compound & symmetry & case & theory & remark & conduction band minimum below the vacuum level [eV] \\
\hline
MoWS₃Se & - & nanosheet & r²SCAN & doubtful & 4.0 \\
(001) monoclinic SnZrO₄ surface & C2/c & film 3.8 angstroms in thickness & DFT-LDA & - & 4.5 \\
monoclinic ZrHf₂S₄Se₂ & C2 & nanosheet, 2L & HSEsol & - & 5.1 \\
(11-20) rhombohedral AuLaO surface & R-3m & film 6.1 angstroms in thickness & SCAN+rVV10 & - & 2.6 \\
(010) monoclinic SnGaBa₂As surface & P2₁/m & film 4.6 angstroms in thickness & GGA-PBEsol & - & 2.6 \\
(100) tetragonal ordered In₀.₂Ga₀.₈P surface & I-4m2 & film 3.9 angstroms in thickness & r²SCAN & - & 3.6 \\
ordered GaTe₀.₅S₀.₅ & - & neutral S vacancy (V_S) in a sheet, 32-site supercell & r²SCAN & - & 4.6 \\
(100) tetragonal ordered In₀.₄Ga₀.₆Sb surface & I-4m2 & film 6.7 angstroms in thickness & PBEsol+D3 & - & 4.4 \\
(100) tetragonal LiNa₂PSe₄ surface & I-4 & film 7.1 angstroms in thickness & HSE & - & 3.4 \\
(110) monoclinic Zn₂Ag₃F₈ surface & C2/m & film 11.1 angstroms in thickness & GGA-PBEsol & - & 7.0 \\
(11-20) rhombohedral HfSrP₂ surface & R3m & film 7.6 angstroms in thickness & HSE & - & 2.9 \\
(10-10) rhombohedral SnPb₃S₄ surface & R-3m & film 3.6 angstroms in thickness & DFT-LDA & - & 4.1 \\
LuYO4 & - & (010) film, about 7 Å thick (on the ordered crystal's own axes) & GGA-PBEsol & - & 1.6 \\
InAl3As2Sb2 & P3m1 & (11-20) surface, 4.2 Å film & HSE & - & 3.5 \\
(001) orthorhombic SnBa₃Cl₂ surface & Immm & film 13.7 angstroms in thickness & HSE & doubtful: this k-mesh is coarse for a metal & 1.2 \\
YHBrI & - & neutral Y vacancy (V_Y) in a sheet, 36-site supercell & r²SCAN & doubtful & 5.2 \\
(001) scheelite-type VScO₄ surface & - & film 13.2 angstroms in thickness & r²SCAN & - & 5.3 \\
(010) orthorhombic RbC surface & Pnma & film 11.7 angstroms in thickness & GGA-PBEsol & - & 0.7 \\
(010) monoclinic SnCsFBr₂ surface & P2₁/m & film 8.7 angstroms in thickness & r2SCAN+D3(BJ)+SOC & doubtful: the cells may differ in a second way, such as a distortion that only some of them made, so their differences needn't come from the stated change & 2.3 \\
Cd3ZnS4 & R3m & (11-20) surface, 8.1 Å film & HSE & - & 3.8 \\
trigonal CdCa₂I₆ & P-31m & nanosheet, 4L & optB86b-vdW & doubtful: the result may owe much to the strain of another method's geometry & 4.1 \\
InSbSe2 & R-3m & (10-10) surface, 12.0 Å film & DFT-LDA & - & 4.5 \\
(010) monoclinic Zn₃SeTe₂ surface & Cc & film 6.3 angstroms in thickness & GAM & - & 3.5 \\
BiInTe3 & P21/m & sheet, 2 layers & r2SCAN-L & - & 4.5 \\